Calculated properties

PET-OMat-S (machine-learned potential) run on Ti4InAs3 (space group P63/mmc), +3% biaxial strain in the (11-20) plane finished: E(ε) − E(0) = 13.08 meV per atom, average of the two in-plane principal stresses (tension taken as positive) = 3.811 GPa
SevenNet-0 (machine-learned potential) run on n = 2 Ruddlesden–Popper Ba3Hf2S7, +1.2% [110]/[001] shear strain finished: E(ε) − E(0) = 0.235 meV per atom, shear stress = 0.230 GPa
PBEsol run on Au6InSb (space group #25), uniaxial strain ε = +1.5% along [100] finished: E(ε) − E(0) = 0.606 meV per atom, stress along the uniaxial loading direction (positive for tension) = 0.970 GPa
r2SCAN run on Co2Ag2Ir3 (space group #8), (001) plane strained biaxially by -0.8% (remark: doubtful) finished: E(ε) − E(0) = 1.380 meV per atom, average of the two in-plane principal stresses (tension taken as positive) = -2.159 GPa
PET-MAD-S 1.6 (machine-learned potential) run on LaAgSeSO8 (space group P3m1), +2.4% biaxial strain in the (0001) plane, other dimensions held finished: E(ε) − E(0) = 7.403 meV per atom, average of the two in-plane principal stresses (tension taken as positive) = 2.918 GPa
PBEsol run on Pb2SnTiO6 (space group #225), (001)-plane biaxial strain: +2.25%, cell clamped out of plane finished: E(ε) − E(0) = 14.54 meV per atom, average of the two in-plane principal stresses (tension taken as positive) = 8.062 GPa
rigid-ion Morse (force field) run on Ba3ZrTi2O9 (space group #38), (001) plane strained biaxially by -0.5% (remark: doubtful) finished: E(ε) − E(0) = 0.753 meV per atom, average of the two in-plane principal stresses (tension taken as positive) = -1.787 GPa
PBEsol run on ordered In0.5Ga0.25Al0.25Sb (space group #38), (001)-plane biaxial strain: +1%, cell clamped out of plane finished: E(ε) − E(0) = 1.979 meV per atom, average of the two in-plane principal stresses (tension taken as positive) = 1.010 GPa